Calculations on barium gold germanide (BaAuGe3) (I4mm) (constrained to the BaIrGe3 lattice) with r2SCAN yield an out-of-plane (c-axis) ρλ product of 65.53 10⁻¹⁶ Ω m².
With r2SCAN, we obtain for LaRu2AsP (I4mm) an out-of-plane (c-axis) ρλ product of 9.248 10⁻¹⁶ Ω m².
With r2SCAN, we obtain for yttrium magnesium rhodium germanide (YMgRh2Ge2) (P-3m1) an out-of-plane (c-axis) ρλ product of 15.71 10⁻¹⁶ Ω m².
Calculations on calcium nickel copper silicide (CaNiCuSi2) (I-4m2) with r2SCAN yield an out-of-plane (c-axis) ρλ product of 10.05 10⁻¹⁶ Ω m².
With PBEsol, we obtain for Cd2Zr2Zn intermetallic (I4/mmm) (constrained to the Mg2Zr2Zn lattice) an out-of-plane (c-axis) ρλ product of 46.16 10⁻¹⁶ Ω m².
With r2SCAN, we obtain for YAuZn2Ge (I4mm) an out-of-plane (c-axis) ρλ product of 27.45 10⁻¹⁶ Ω m².
With AM05, we obtain for PtAgCu (I4mm) an out-of-plane (c-axis) ρλ product of 11.79 10⁻¹⁶ Ω m².
With PBEsol, we obtain for Sc2S (P4/nmm) an out-of-plane (c-axis) ρλ product of 28.03 10⁻¹⁶ Ω m².
Calculations on yttrium aluminum selenide (Y2Al2Se) (R-3m) (constrained to the Y2Ga2Se lattice) with PBEsol yield an out-of-plane (c-axis) ρλ product of 30.29 10⁻¹⁶ Ω m².
With PBEsol, we obtain for Mg5Au intermetallic (P4/mmm) (constrained to the Mg5Ni lattice) an out-of-plane (c-axis) ρλ product of 10.35 10⁻¹⁶ Ω m².
Calculations on Ti2NbCu3 (P-6m2) with PBEsol yield an out-of-plane (c-axis) ρλ product of 8.422 10⁻¹⁶ Ω m².
Calculations on Ti2V2Ir intermetallic (I4/mmm) with r2SCAN yield an out-of-plane (c-axis) ρλ product of 23.70 10⁻¹⁶ Ω m².
Calculations on magnesium scandium zirconium nitride (MgScZr2N) (P4/mmm) with r2SCAN yield an out-of-plane (c-axis) ρλ product of 15.84 10⁻¹⁶ Ω m².
With r2SCAN, we obtain for Nb2TaMo3 intermetallic (P4mm) an out-of-plane (c-axis) ρλ product of 10.95 10⁻¹⁶ Ω m².
Calculations on magnesium boride (Mg2B) (R-3m) with r2SCAN+D3(BJ) yield an out-of-plane (c-axis) ρλ product of 16.19 10⁻¹⁶ Ω m².
Calculations on lanthanum magnesium platinum germanide (LaMgPtGe2) (I-4m2) (constrained to the SrMgPtGe2 lattice) with PBEsol yield an out-of-plane (c-axis) ρλ product of 24.19 10⁻¹⁶ Ω m².
With PBEsol, we obtain for vanadium tantalum silicide (VTaSi) (P4/nmm) (constrained to the HfTaSi lattice) an out-of-plane (c-axis) ρλ product of 20.09 10⁻¹⁶ Ω m².
With r2SCAN, we obtain for Ca2Ir2GaSi (P4mm) an out-of-plane (c-axis) ρλ product of 28.40 10⁻¹⁶ Ω m².
Calculations on AgIn3 intermetallic (P4/mmm) with r2SCAN yield an out-of-plane (c-axis) ρλ product of 12.51 10⁻¹⁶ Ω m².
With PBEsol, we obtain for Ta3W2 intermetallic (I4/mmm) (constrained to the Ta3Nb2 lattice) an out-of-plane (c-axis) ρλ product of 9.078 10⁻¹⁶ Ω m².
With PBEsol, we obtain for AgInSn intermetallic (P63mc) an out-of-plane (c-axis) ρλ product of 10.48 10⁻¹⁶ Ω m².
Calculations on CaPdRhGe2 (I-4m2) with r2SCAN yield an out-of-plane (c-axis) ρλ product of 15.72 10⁻¹⁶ Ω m².
Calculations on In3NPSb (P3m1) with PBEsol yield an out-of-plane (c-axis) ρλ product of 127.3 10⁻¹⁶ Ω m², a νH of 0.353, a polycrystalline P-wave velocity of 3.906 km s⁻¹, a transverse sound velocity vt of the polycrystalline aggregate of 1.860 km s⁻¹ and a θD from the mean sound velocity of 214.7 K.
With PBEsol, we obtain for Cu2Zn3 intermetallic (P-3m1) (constrained to the Cu2Al3 lattice) an out-of-plane (c-axis) ρλ product of 7.637 10⁻¹⁶ Ω m².
With r2SCAN, we obtain for MoCuAl4 intermetallic (P4/mmm) an out-of-plane (c-axis) ρλ product of 14.92 10⁻¹⁶ Ω m².
Calculations on Sc3Ru2Ga intermetallic (P4/mmm) with r2SCAN yield an out-of-plane (c-axis) ρλ product of 17.98 10⁻¹⁶ Ω m².
Calculations on Y2AuCu3 intermetallic (P4mm) with r2SCAN yield an out-of-plane (c-axis) ρλ product of 24.88 10⁻¹⁶ Ω m².
With PBEsol, we obtain for Ga3NPAs (P3m1) (remark: doubtful) an out-of-plane (c-axis) ρλ product of 153.3 10⁻¹⁶ Ω m².
With PBEsol, we obtain for rock-salt TiC (Fm-3m) (-1.5% uniaxial strain along [001]) an out-of-plane (c-axis) ρλ product of 23.98 10⁻¹⁶ Ω m², a strain energy of 3.629 meV atom⁻¹, an applied uniaxial stress (σ > 0 for tension) of -8.165 GPa and a ⟨vF⟩ of 5.607 10⁵ m/s.
Calculations on PtAl intermetallic (P3m1) with r2SCAN yield an out-of-plane (c-axis) ρλ product of 19.92 10⁻¹⁶ Ω m².
With PBEsol, we obtain for hafnium germanide (HfGe) (P63/mmc) (wurtzite-type initial configuration) an out-of-plane (c-axis) ρλ product of 34.98 10⁻¹⁶ Ω m² and a total energy with respect to the Fm-3m structure of 423.4 meV atom⁻¹.
Calculations on TaMoW3 intermetallic (I4mm) with PBEsol yield an out-of-plane (c-axis) ρλ product of 12.35 10⁻¹⁶ Ω m², a νH of 0.295, a polycrystalline P-wave velocity of 5.248 km s⁻¹, a transverse sound velocity vt of the polycrystalline aggregate of 2.830 km s⁻¹ and a θD from the mean sound velocity of 373.6 K.